- ScTi2AlN (space group #123): DFT-r2SCAN average interband dielectric loss factor ε″ over the 800–2500 nm band 18
- La4SnBi2Se (space group #10): r2SCAN+rVV10 average interband dielectric loss factor ε″ over the 800–2500 nm band 15
- TaPdPt (space group Ama2): DFT-r2SCAN average interband dielectric loss factor ε″ over the 800–2500 nm band 9.0
- Ti5Nb5Si6 (space group #38): DFT-r2SCAN average interband dielectric loss factor ε″ over the 800–2500 nm band 37
- HfCo2Ga5 (space group #139): DFT-r2SCAN average interband dielectric loss factor ε″ over the 800–2500 nm band 32
- TiNb5C4 (space group #12): DFT-r2SCAN average interband dielectric loss factor ε″ over the 800–2500 nm band 32
- TiTa3Ga2C2 (space group P3m1): DFT-r2SCAN average interband dielectric loss factor ε″ over the 800–2500 nm band 29
- Ti3Co2Ir (space group #123): DFT-r2SCAN average interband dielectric loss factor ε″ over the 800–2500 nm band 27
- NdRu2Si2 (space group #139): DFT-r2SCAN average interband dielectric loss factor ε″ over the 800–2500 nm band 20
- BaAgN (space group #12): r2SCAN+rVV10 average interband dielectric loss factor ε″ over the 800–2500 nm band 17
- ordered LaPt2As1.5P0.5 (space group #115): DFT-r2SCAN average interband dielectric loss factor ε″ over the 800–2500 nm band 29
- Ho3WB7 (space group #63): DFT-r2SCAN average interband dielectric loss factor ε″ over the 800–2500 nm band 26